Simulation summary

TiNb14Al [P4/mmm]
functional: DFT (r2SCAN)
average Bader volume per Ti atom: 11.9 Å³
average Bader volume per Nb atom: 18.3 Å³
average Bader volume per Al atom: 17.0 Å³

Nb2RhTe4 [C2/m]
functional: DFT (r2SCAN)
average Bader charge of Rh: -0.13 e
average Bader charge of Nb: 1.05 e
average Bader charge of Te: -0.49 e

Pt2O2F3 [C2/c]
functional: hybrid DFT (HSE06)
calculated E_gap: 0.1 eV

Sr3Ce2HfN6 [C2/m]
functional: DFT (r2SCAN)
mean atomic volume: 16 Å^3/atom

Ta3W2Mo3 [Immm]
functional: DFT (r2SCAN)
450 nm reflectance: 53 %
550 nm reflectance: 55 %
633 nm reflectance: 59 %
650 nm reflectance: 60 %

Y2IrSe [R-3m]
functional: DFT (r2SCAN)
main component Vzz of the EFG tensor at Y: -2.78 ×10²¹ V/m²
EFG asymmetry parameter η at the Y site: 0.00
main component Vzz of the EFG tensor at Se: 3.79 ×10²¹ V/m²
EFG asymmetry parameter η at the Se site: 0.00

CaCoGe3 [Cmmm]
functional: DFT (r2SCAN)
ρλ along the worst axis: 25.1 ×10⁻¹⁶ Ω m²

La3MnNi8 [R3m]
functional: DFT (r2SCAN)
total magnetic moment per atom: 0.4 μ_B/atom

K2NdHoTe4 [P2/m]
functional: r2SCAN+rVV10
splitting of the top two valence bands: 0.00 eV

ordered Hf1.5Zr0.5Cu [P4mm]
functional: DFT (r2SCAN)
ρλ along the worst axis: 33.6 ×10⁻¹⁶ Ω m²

Cs5At2Cl3 [C2/m]
functional: r2SCAN+rVV10
minimum cesium–chlorine bond distance d_min: 3.34 Å
minimum cesium–astatine bond distance d_min: 3.95 Å

LaAg2Al2 [I4/mmm]
functional: DFT (r2SCAN)
bulk elastic modulus: 81 GPa

Ca2Ni2Sn [Immm]
functional: DFT (r2SCAN)
DOS(EF): 0.64 per eV per atom

Mn3TiO6 [P1]
functional: r2SCAN+U
effective valence band density of states (300 K): 1.7e+20 per cm³
separation of the two highest valence bands in the VBM spin channel: 0.03 eV
magnitude of the VBM offset between spin channels: 2.08 eV

Ti3Si2 [P4/mbm]
functional: DFT (r2SCAN)
bare plasma frequency ωpl: 3.49 eV
r.m.s. Fermi speed: 3.10 ×10⁵ m/s
ρ0 × λ: 12.9 ×10⁻¹⁶ Ω m²
lowest Drude plasma frequency: 2.99 eV
largest principal value of ωp: 4.31 eV
ρ0λ along the best axis: 8.29 ×10⁻¹⁶ Ω m²

Li2PaIrO6 [R-3]
functional: DFT (r2SCAN)
total magnetic moment per atom: 0.0 μ_B/atom